crystal; system; theory; remark; sublimation entropy at 298 K and 1 bar [J/(mol K)]
solid Ge2H6S (SMILES [GeH3][S][GeH3]); molecular crystal, space group Pbcn, 8 formula units per primitive cell, hypothetical packing copied from the Si analogue; rev-vdW-DF2; "this method missed its lab check on differences between like compounds; probably too high, as the crystal has no thermal expansion or disorder"; 178
bulk solid Ru(C5H5)2; molecular crystal, space group Pnma, 4 formula units per primitive cell; rev-vdW-DF2; "this method missed its lab check on differences between like compounds; probably too high, as the crystal has no thermal expansion or disorder"; 181
solid V(NMe2)4; molecular crystal, space group P-1, 4 formula units per primitive cell; rev-vdW-DF2; "this method missed its lab check on differences between like compounds; probably too high, as the crystal has no thermal expansion or disorder"; 216
solid C3H9B (SMILES CB(C)C); molecular crystal, space group C2/c, 4 formula units per primitive cell; rev-vdW-DF2; "this method missed its lab check on differences between like compounds; probably too high, as the crystal has no thermal expansion or disorder; the volume may be wrong, to judge by measurements"; 154
the sublimation Sn2F4(s) → Sn2F4(g); molecules joined by long bonds, space group C2/c, 4 formula units per primitive cell; rev-vdW-DF2; "this method missed its lab check on differences between like compounds; probably too high, as the crystal has no thermal expansion or disorder"; 195
solid Ru(tfac)2(CO)2; molecular crystal, space group P-1, 2 formula units per primitive cell, an ordered model of a disordered crystal; rev-vdW-DF2; "this method missed its lab check on differences between like compounds; probably too high, as the crystal has no thermal expansion or disorder"; 245
bulk solid Si2Br6; molecular crystal, space group C2/m, 1 formula unit per primitive cell; rev-vdW-DF2; "this method missed its lab check on differences between like compounds; probably too high, as the crystal has no thermal expansion or disorder"; 181
solid Zn(tmeda)(C8H4F3O2S)2 (C8H4F3O2S has SMILES O=C(C=C([O-])C(F)(F)F)c1cccs1); molecular crystal, space group P21/c, 4 formula units per primitive cell; rev-vdW-DF2; "this method missed its lab check on differences between like compounds; probably too high, as the crystal has no thermal expansion or disorder; a very soft mode may overstate the entropy and pressure"; 274